Calculated properties

* Al(C$_2$H$_5$)$_3$* → Al(C$_2$H$_5$)$_2$* + C$_2$H$_5$* on PF$_3$-precovered (3.0 nm⁻²) Al/Rh-terminated RhAl(110), cell cross-section 1.01 nm^2: optB88-vdW//rev-vdW-DF2 (remark: the same calculation in rev-vdW-DF2 missed its lab check on clean surfaces' barriers; the layer rearranges into a higher form than its reference, and a lower one may exist) transition-state energy relative to the gas-phase reactant -0.84 eV, transition-state destabilisation relative to the clean surface, both energies referenced to the gas (positive = less stable) 0.59 eV
* amorphous indium-zinc oxide (5:1 In:Zn), In atom (bonded to 6 O; 3.67 Å from the defect) at interstitial H (charge -1; as a hydroxyl; nearest metals Zn at 2.2 Å, In at 2.3 Å, In at 2.6 Å, In at 2.8 Å and In at 3.4 Å): LAK on r2SCAN geometries (remark: such values missed their lab check, which had only other elements; a learned potential made the glass; it may ionize in a larger cell; metals trap two of the electrons, and in HSE06 such forms are almost never as stable as charge +1) nuclear quadrupole interaction constant C_Q(¹¹⁵In) 151 MHz
* (110) face of In$_{0.5}$Ga$_{0.5}$As with no preadsorbed species, etch step CHF3(g) → CHF2 (on 1 As) + F (on 1 Ga) (CHF3 breaking its C-F bond), supercell cross-section 1.46 nm²: r2SCAN+rVV10 (remark: the alloy is an ordered stand-in; charges from the smooth valence density) Bader charge of the reacting Ga atom at the transition state 0.93 e, Bader charge of the reacting C atom at the transition state 1.54 e, Bader charge of the reacting F atom at the transition state -0.70 e
* non-crystalline In–Ga–Zn oxide with [In]:[Ga]:[Zn] = 10:1:1, In atom (bonded to 5 O; 2.85 Å from the defect) at interstitial H (charge -1; as H on metal; nearest metals Zn at 1.8 Å, In at 1.9 Å, In at 2.9 Å, In at 3.3 Å and In at 3.4 Å): DFT (r2SCAN) (remark: such values missed their lab check, which had only other elements; a learned potential made the glass; the structure isn't a minimum in HSE06; usually not the lowest form at this charge) nuclear quadrupole interaction constant C_Q(¹¹⁵In) -171 MHz, EFG asymmetry parameter η 0.11
* ordered Hf$_{0.5}$Zr$_{0.5}$O$_2$ (Pc), Al$_{\mathrm{Hf}}$–Al$_{\mathrm{Hf}}$, polar orthorhombic phase, Hf and Zr in alternate (001) planes, charge -1, spin 1/2, about C1 symmetry, nucleus: Hf with 7 O at 2.05 to 2.31 Å, 3.61 Å from the atom with the most spin: PBEsol on HSE06 geometries (remark: this charge is never the stable one) net unpaired spin inside the atomic Voronoi polyhedron 0.002 electrons
* gas-phase protolysis Sc(Me-amd)3 + CH3OH → Sc(Me-amd)2(CH3O) + HMe-amd, HMe-amd: N,N'-dimethylacetamidine, Me-amd: N,N'-dimethylacetamidinate: ωB97X-D3(BJ) ΔS$_{rxn}$ at 298 K and 1 bar 55.7 J/(mol K), zero-point energy correction to the reaction enthalpy 1.1 kJ/mol
* non-crystalline In–Ga–Zn oxide with [In]:[Ga]:[Zn] = 4:1:1, O atom (bonded to 2 In and 2 Zn; 2.85 Å from the defect) at an O vacancy with one H 2.6 Å away (charge -1; as H on metal; the missing O was bonded to 3 In and 1 Zn; the metals nearest to the vacant site are Ga at 1.7 Å, In at 1.7 Å, In at 2.5 Å, In at 2.9 Å and Zn at 3.2 Å): HSE06 on r2SCAN geometries (remark: such values missed their lab check; a learned potential made the glass; metals trap two of the electrons, and in HSE06 such forms are almost never as stable as charge +1) C_Q (e²qQ/h) of ¹⁷O 2.00 MHz
* cubic ZnTe, P$_{\mathrm{Te}}$ defect, defect charge of -1: hybrid DFT (HSE06) diagonal element of the isotropic on-site force-constant matrix of P 11.1 eV/Å²